With PBE0, we obtain for Ti substituting for Ta in Ta2VO6 (space group P42/mnm) (1 in 8) (remark: not the ground state) a total magnetization of the cell of 11 μ_B and a maximum atom-resolved spin moment of 2.232 μ_B.

With DFT-LDA, we obtain for Au substituting for Si (site 2 of 2) in two-layer pseudowollastonite (CaSiO3) (space group C2/c) (1 in 6) a total magnetization of the cell of 1 μ_B and a maximum atom-resolved spin moment of 0.327 μ_B.

Calculations on a neutral Ga-site vacancy (VGa) (site 7 of 7) in Ga₇P₄As₂Sb (space group Cm) (42-atom cell) with r²SCAN+rVV10 (remark: doubtful: the moment doesn't fit the electron count, so bands are partly filled on this k-mesh) yield a total magnetization of the cell of 1.625 μ_B and a maximum atom-resolved spin moment of 0.259 μ_B.

With GGA-PBEsol, we obtain for a Hf atom occupying a Lu lattice site (HfLu) in LaLuO₃ (space group Pnma) (1 in 8) a total magnetization of the cell of 0.949 μ_B and a maximum atom-resolved spin moment of 0.149 μ_B.

With r²SCAN+D3(BJ), we obtain for a Cu atom occupying a Si lattice site (CuSi) in zinc-blende SiC (1 in 27) (remark: doubtful) a total magnetization of the cell of 1.074 μ_B and a maximum atom-resolved spin moment of 0.211 μ_B.

With r²SCAN, we obtain for Sc substituting for Hf in HfVCo4 (space group F-43m) (1 in 4) (remark: doubtful) a total magnetization of the cell of 29.3 μ_B.

Calculations on Zn substituting for Ge in Ge2N2O (space group Cm) (1 in 12) with r²SCAN yield a total magnetization of the cell of 2 μ_B and a maximum atom-resolved spin moment of 0.631 μ_B.

With N12, we obtain for a neutral Zr vacancy in Ba2ZrPdO6 (space group Fm-3m) (40-atom cell) a total magnetization of the cell of 3.998 μ_B and a maximum atom-resolved spin moment of 0.418 μ_B.

With TASK, we obtain for an Y atom occupying a Sr lattice site (YSr) (9-fold site) in n = 3 Ruddlesden–Popper Sr₄Ti₃O₁₀ (25% Y) (remark: doubtful) a total magnetization of the cell of 0.360 μ_B and a maximum atom-resolved spin moment of 0.178 μ_B.

With mTASK, we obtain for Fe substituting for Al in monoclinic AlNbO4 (space group C2/m) (12.5% Fe) a total magnetization of the cell of 5 μ_B and a maximum atom-resolved spin moment of 4.300 μ_B.

With HISS, we obtain for an O atom occupying a N lattice site (O_N) (next to 3 Hf and 3 Zr) in Hf₂Zr₂VN₅ (space group R-3m) (1 in 20) a total magnetization of the cell of 10.07 μ_B and a maximum atom-resolved spin moment of 2.233 μ_B.

With GGA-PBEsol, we obtain for a neutral Na-site vacancy (VNa) in NaCl-type NaH (54-atom cell) a total magnetization of the cell of 1 μ_B and a maximum atom-resolved spin moment of 0.019 μ_B.